Simulation summary

corundum (Al2O3), pair made of a substitutional carbon impurity at the aluminum site and a substitutional silicon impurity at the aluminum site, charge +1, spin 1/2, about C3 symmetry, nucleus: Al with 6 O at 1.80 to 2.14 Å, 3.12 Å from the atom with the most spin, mean of 3 alike by DD-PBE0 on HSE06 geometries → quadrupole coupling constant CQ(²⁷Al) 6.64 MHz, local spin population from Voronoi analysis 0.007 electrons
wurtzite AlN (P6_3mc), pair made of a substitutional silicon impurity at the aluminum site and a substitutional zirconium impurity at the aluminum site, charge 0, spin 1, about C1 symmetry, nucleus: Al with 4 N at 1.83 to 1.90 Å, 3.21 Å from the atom with the most spin by PBEsol on HSE06 geometries → quadrupole coupling constant CQ(²⁷Al) -3.74 MHz, local spin population from Voronoi analysis 0.021 electrons